## atomic H on the Pd(100) surface, 1.6 H atoms/nm², most stable site
r²SCAN+rVV10 on rescaled rev-vdW-DF2 geometries results
remark: the same calculation in rev-vdW-DF2 missed its lab check on pure metals
chemisorption energy of hydrogen (reference: 0.5 H2 gas, exothermic negative): -0.58 eV

## AlCl3 adsorption on AlN(10-10) bearing Al–NH2 and N–H terminations, one per top atom, molecular adsorption, coverage 1.08 nm⁻²
r²SCAN+rVV10 results
remark: not checked against measurements
Ead referenced to 0.5 Al2Cl6: -1.76 eV

## clean monoclinic ZrO2(-111) substrate after AlCl3 adsorption, molecular adsorption, coverage 0.75 nm⁻²
rev-vdW-DF2//r²SCAN+rVV10 results
remark: not checked against measurements; at best metastable, as a reacted form is lower in r2SCAN+rVV10
Ead referenced to 0.5 Al2Cl6: -2.46 eV

## AlMe2Cl adsorbed on fluorinated α-Al2O3(0001), with 15.3 bridging F per nm², molecular adsorption, coverage 0.73 nm⁻²
RPBE-D3//r²SCAN+rVV10 results
remark: not checked against measurements
adsorption energy relative to ½ [AlMe2Cl]2: 0.20 eV

## AlMe3 adsorbed on bare α-quartz SiO2(0001), closed by siloxane bridges, molecular adsorption, coverage 0.70 nm⁻²
r²SCAN+rVV10 results
remark: not checked against measurements
E(adsorbate/surface) − E(surface) − ½E(Al2Me6): -0.01 eV

## AlMe2Cl adsorbed on Si0.5Ge0.5(100), with OH on each dimer's Si and H on its Ge, on alternate sides of the row, coverage 0.82 per nm², intact
ωB97M-V//r²SCAN+rVV10 results
remark: not checked against measurements; one random arrangement of the alloy
adsorption energy relative to ½ [AlMe2Cl]2: -0.95 eV

## one N2 molecule on free-standing graphene with a divacancy whose 4 rim atoms are replaced by O
HSE06-D3(BJ) on r²SCAN+rVV10 geometries results
remark: r2SCAN+rVV10 missed its lab check on the few such cases measured
E(physisorbed system) − E(clean surface) − E(free adsorbate): -0.131 eV

## atomic C on the Nb(110) surface, 1.6 C atoms/nm², most stable site
BEEF-vdW on rescaled rev-vdW-DF2 geometries results
remark: the same calculation in rev-vdW-DF2 missed its lab check on pure metals
ΔE_ads(C) vs. CH4(g) − 2 H2(g) (< 0 exothermic): 0.43 eV

## one NH3 molecule on free-standing monolayer h-BN with a triangular nine-atom hole (six B and three N) whose 9 rim atoms each carry one H
HSE06-D3(BJ) on r²SCAN+rVV10 geometries results
remark: r2SCAN+rVV10 missed its lab check on the few such cases measured
E(physisorbed system) − E(clean surface) − E(free adsorbate): -0.440 eV

## Ne/graphene (one Ne atom, pristine free-standing sheet)
RPBE-D3(0) on r²SCAN+rVV10 geometries results
remark: r2SCAN+rVV10 missed its lab check on the few such cases measured
E(physisorbed system) − E(clean surface) − E(free adsorbate): -0.034 eV

## BH3 adsorbed on Ru(0001)-(2×2)-O with 0.25 ML O in hcp hollows, molecular adsorption, coverage 0.99 nm⁻²
RPBE results
remark: not checked against measurements; at best metastable, as a reacted form is lower in r2SCAN+rVV10
Ead referenced to 0.5 B2H6: -0.65 eV

## atomic C on the stepped Ir(211) surface, most favorable site, 1.4 C atoms nm⁻²
BEEF-vdW on rescaled rev-vdW-DF2 geometries results
remark: the same calculation in rev-vdW-DF2 missed its lab check on pure metals
ΔE_ads(C) vs. CH4(g) − 2 H2(g) (< 0 exothermic): 1.31 eV